formula; space group; case; theory; remark; result
Ca5Ga2Sb6; Pbam; mobile electrons; r2SCAN+SOC; The undoped crystal's own electrons and holes change the coefficient by 10 μV/K or more up to 10¹⁹ per cm³ at 300 K, up to 10²⁰ at 600 K and up to 10²⁰ at 900 K, and the second set's often at heavier doping and lower temperature too. Those values hang on the gap, and on giving electrons and holes the same relaxation time. r2SCAN usually makes a gap too narrow. HSE06 gives these bands a gap of 0.30 eV; Seebeck coefficient (1e+21 cm⁻³ doping, 300 K) -1 uV/K
MgNiO3; R-3; hole-type charge carriers; HSE06+SOC; The holes are so heavy that they may hop rather than move in bands, which the calculation assumes; "Seebeck coefficient (1e+18 cm⁻³ doping, 300 K) 846 uV/K; Seebeck coefficient (1e+19 cm⁻³ doping, 300 K) 647 uV/K; Seebeck coefficient (1e+20 cm⁻³ doping, 300 K) 449 uV/K; Seebeck coefficient (1e+21 cm⁻³ doping, 300 K) 254 uV/K"